1. P at the Σ5 (310)[001] symmetric tilt grain boundary in bcc Mo, interstitial solute, N/A = 1.27 nm⁻²: r2SCAN smallest distance between an phosphorus atom and any molybdenum atom 2.36 Å, net Bader charge of the P solute atom -1.28 e, additional expansion perpendicular to the boundary plane vs. the clean boundary 0.13 Å